Calculated properties

1. Sr₂CaNSb (Imma): r2SCAN meta-GGA hole mass (harmonic mean over directions) 0.226 m_e, highest zone-centre vibration of the computed cell 406.4 cm⁻¹
2. MgSc₂SnN₄ (Pmm2): optB88-vdW hole mass (harmonic mean over directions) 0.307 m_e
3. C₅FeO₅ (C2/c), 1.5 GPa: LAK (remark: doubtful) hole mass (harmonic mean over directions) 5.653 m_e
4. Na₂ScSbSe₂S₂ (P2/m): DFT-LDA hole mass (harmonic mean over directions) 0.337 m_e
5. Pb5Se2S2Te (Immm): GAM hole mass (harmonic mean over directions) 0.167 m_e
6. InBiTa₂O₈ (I4̄), lattice fixed to that of InBiV₂O₈: GAM hole mass (harmonic mean over directions) 3.543 m_e
7. PbHg₂Zn₃Se₆ (Pmm2): r2SCAN meta-GGA hole mass (harmonic mean over directions) 0.913 m_e, median energy of the optical transitions 4.307 eV
8. Ga₄Al₂P₃As₃ (Pm): r2SCAN meta-GGA hole mass (harmonic mean over directions) 0.213 m_e
9. Ge6SnSe8 (R-3): BEEF-vdW hole mass (harmonic mean over directions) 0.962 m_e
10. yttrium fluoroselenide (P6₃/mmc): DFT (PBEsol) hole mass (harmonic mean over directions) 0.435 m_e
11. perovskite thallium manganese fluoride: EV93 (remark: doubtful) hole mass (harmonic mean over directions) 3.408 m_e
12. AlGaS₂Te (Pmm2), +1.5% shear deformation between [100] and [001]: TM hole mass (harmonic mean over directions) 2.030 m_e